First-principles data

According to r2SCAN, a neutral Pb vacancy (site 1 of 3) in Pb3Sn3S4Se2 (P3m1) (36-atom cell) has a mean radial displacement of the defect's first coordination shell (positive outward) of 0.165 angstrom. At the r2SCAN level, a neutral Va<sub>Ta</sub> center (site 1 of 2) in tetragonal ZrTa<sub>3</sub>C<sub>4</sub> (#139) (40 atoms per supercell) shows a mean radial displacement of the defect's first coordination shell (positive outward) of 0.079 angstrom and a maximum displacement of a host atom from its unrelaxed position of 0.119 angstrom. According to r2SCAN, a neutral Ag<sub>Cu</sub> center in tetragonal AgCu<sub>2</sub> (#139) (27 atoms per supercell) has a mean radial displacement of the defect's first coordination shell (positive outward) of 0.065 angstrom and a maximum displacement of a host atom from its unrelaxed position of 0.241 angstrom. At the r2SCAN level, a neutral P<sub>Ga</sub> center (site 2 of 5) in monoclinic In<sub>3</sub>Ga<sub>5</sub>P<sub>7</sub>As (#8) (32 atoms per supercell) shows a mean radial displacement of the defect's first coordination shell (positive outward) of -0.008 angstrom and a maximum displacement of a host atom from its unrelaxed position of 0.229 angstrom. At the r2SCAN level, a neutral Al vacancy (site 2 of 5) in Pt3NiCuAl7 (Amm2) (24-atom cell) shows a mean radial displacement of the defect's first coordination shell (positive outward) of 0.042 angstrom and a maximum displacement of a host atom from its unrelaxed position of 0.084 angstrom. At the r2SCAN level, a neutral Li vacancy in LiRhGa2 (Fm-3m) (64-atom cell) shows a mean radial displacement of the defect's first coordination shell (positive outward) of -0.138 angstrom and a maximum displacement of a host atom from its unrelaxed position of 0.138 angstrom. According to r2SCAN, a neutral Va<sub>As</sub> center (site 3 of 3) in trigonal Ga<sub>9</sub>NAs<sub>8</sub> (#157) (36 atoms per supercell) has a mean radial displacement of the defect's first coordination shell (positive outward) of -0.235 angstrom and a maximum displacement of a host atom from its unrelaxed position of 0.573 angstrom. At the r2SCAN level, a neutral Va<sub>N</sub> center in hexagonal Ti<sub>4</sub>SnBiN<sub>2</sub> (#187) (32 atoms per supercell) shows a mean radial displacement of the defect's first coordination shell (positive outward) of 0.051 angstrom and a maximum displacement of a host atom from its unrelaxed position of 0.062 angstrom.